Simulation summary

Q: What does r2SCAN molecular dynamics give for one impact of a neutral 25 eV He atom on H-terminated Si(100)-(2×1) (one H per dimer atom) (incident along the normal, on a line that passes 1.92 Å from Si 1.2 Å below the top and 0.14 Å from Si 2.5 Å below the top, slab at 0 K, depths below the host's highest atom, negative above it) (remark: the pseudopotentials make the closest collision's repulsion too low; one trajectory, not a mean)?
A: The depth of the incident particle at 0.4 fs is -2.32 Å, the depth of the incident particle at 2.2 fs is -1.67 Å, the depth of the incident particle at 4.1 fs is -1.02 Å, the depth of the incident particle at 6 fs is -0.37 Å, the depth of the incident particle at 7.9 fs is 0.28 Å and the depth of the incident particle at 9.9 fs is 0.93 Å.

Task: estimate the r2SCAN molecular dynamics result for one impact of a neutral 25 eV Ar atom on chlorinated monoclinic HfO2(-111), with 2.3 terminal Cl and 6.9 bridging Cl per nm² (incident along the normal, aimed at a point 0.1 Å from the highest Hf atom, on a line that passes 0.10 Å from Hf at the top and 1.27 Å from O 1.5 Å below the top, slab at 0 K, depths below the host's highest atom, negative above it) (remark: one trajectory, not a mean).
Answer: depth of the incident particle at 36.7 fs -1.54 Å, depth of the incident particle at 48.8 fs -2.06 Å, depth of the incident particle at 58.9 fs -2.68 Å, depth of the incident particle at 68.7 fs -3.31 Å, depth of the incident particle at 88.2 fs -4.57 Å and depth of the incident particle at 98 fs -5.20 Å

Q: What does r2SCAN molecular dynamics give for one impact of a neutral 8 eV He atom on W(100) without adsorbates (normal impact, aim point at in-plane distances of 1.81 and 1.89 Å from two outermost-layer W atoms, sample at 0 K, depths referenced to the topmost host atom, negative outward) (remark: one trajectory, not a mean)?
A: The depth of the incident particle at 0.7 fs is -3.02 Å, the depth of the incident particle at 4 fs is -2.37 Å, the depth of the incident particle at 7.4 fs is -1.72 Å, the depth of the incident particle at 10.8 fs is -1.07 Å, the depth of the incident particle at 14.6 fs is -0.43 Å and the depth of the incident particle at 19.1 fs is 0.20 Å.

Task: estimate the r2SCAN molecular dynamics result for one impact of a neutral 14 eV Ar atom on graphite(0001) (incident at 60° from the normal, on a line that passes 1.74 Å from C at the top and 1.03 Å from C at the top, slab at 0 K, depths below the host's highest atom, negative above it) (remark: one trajectory, not a mean).
Answer: depth of the incident particle at 43.7 fs -1.97 Å, depth of the incident particle at 51.1 fs -1.91 Å, depth of the incident particle at 70.3 fs -2.11 Å, depth of the incident particle at 89.6 fs -2.55 Å, depth of the incident particle at 108.9 fs -3.06 Å and depth of the incident particle at 128.1 fs -3.59 Å